binary-encounter-Bethe (BEB) theory on G0W0 levels//ωB97X-D3(BJ) run on gaseous LaH, name: lanthanum monohydride (remark: not checked against measurements; spin-contaminated) finished: total electron-impact ionization cross section at 8 eV = 2.38 Å², total electron-impact ionization cross section at 10 eV = 4.06 Å², total electron-impact ionization cross section at 12 eV = 5.59 Å², total electron-impact ionization cross section at 15 eV = 7.17 Å², total electron-impact ionization cross section at 20 eV = 8.59 Å², total electron-impact ionization cross section at 30 eV = 9.53 Å²
binary-encounter-Bethe (BEB) theory on G0W0 levels//ωB97X-D3(BJ) run on gaseous Ga(NEt2)3, name: tris(diethylamido)gallium (remark: not checked against measurements) finished: total electron-impact ionization cross section at 8 eV = 0.0952 Å², total electron-impact ionization cross section at 10 eV = 1.12 Å², total electron-impact ionization cross section at 12 eV = 2.41 Å², total electron-impact ionization cross section at 15 eV = 7.04 Å², total electron-impact ionization cross section at 20 eV = 17.4 Å², total electron-impact ionization cross section at 30 eV = 32.3 Å²
binary-encounter-Bethe (BEB) theory on G0W0 levels//ωB97X-D3(BJ) run on gaseous Al(iPr), name: isopropylaluminium (remark: not checked against measurements) finished: total electron-impact ionization cross section at 8 eV = 0.154 Å², total electron-impact ionization cross section at 10 eV = 0.879 Å², total electron-impact ionization cross section at 12 eV = 1.63 Å², total electron-impact ionization cross section at 15 eV = 3.36 Å², total electron-impact ionization cross section at 20 eV = 6.46 Å², total electron-impact ionization cross section at 30 eV = 10.4 Å²
binary-encounter-Bethe (BEB) theory on G0W0 levels//ωB97X-D3(BJ) run on gaseous W(NMe2), name: (dimethylamido)tungsten (remark: not checked against measurements) finished: total electron-impact ionization cross section at 8 eV = 0.954 Å², total electron-impact ionization cross section at 10 eV = 2.59 Å², total electron-impact ionization cross section at 12 eV = 4.17 Å², total electron-impact ionization cross section at 15 eV = 6.26 Å², total electron-impact ionization cross section at 20 eV = 9.57 Å², total electron-impact ionization cross section at 30 eV = 13.7 Å²
binary-encounter-Bethe (BEB) theory on G0W0 levels//ωB97X-D3(BJ) run on gaseous AlMe(OH2), name: aqua(methyl)aluminium (remark: not checked against measurements) finished: total electron-impact ionization cross section at 8 eV = 0.551 Å², total electron-impact ionization cross section at 10 eV = 1.52 Å², total electron-impact ionization cross section at 12 eV = 2.40 Å², total electron-impact ionization cross section at 15 eV = 3.83 Å², total electron-impact ionization cross section at 20 eV = 6.02 Å², total electron-impact ionization cross section at 30 eV = 8.70 Å²
binary-encounter-Bethe (BEB) theory on G0W0 levels//ωB97X-D3(BJ) run on gaseous Se(tBu)2, name: bis(tert-butyl)selenium (remark: not checked against measurements) finished: total electron-impact ionization cross section at 8 eV = 0.0275 Å², total electron-impact ionization cross section at 10 eV = 0.691 Å², total electron-impact ionization cross section at 12 eV = 1.79 Å², total electron-impact ionization cross section at 15 eV = 4.81 Å², total electron-impact ionization cross section at 20 eV = 11.4 Å², total electron-impact ionization cross section at 30 eV = 20.7 Å²
binary-encounter-Bethe (BEB) theory on G0W0 levels//ωB97X-D3(BJ) run on gaseous ZrCl(NMe2), name: chloro(dimethylamido)zirconium (remark: not checked against measurements; a ground state's spin is unsure) finished: total electron-impact ionization cross section at 8 eV = 0.568 Å², total electron-impact ionization cross section at 10 eV = 1.48 Å², total electron-impact ionization cross section at 12 eV = 2.64 Å², total electron-impact ionization cross section at 15 eV = 5.06 Å², total electron-impact ionization cross section at 20 eV = 8.99 Å², total electron-impact ionization cross section at 30 eV = 14.0 Å²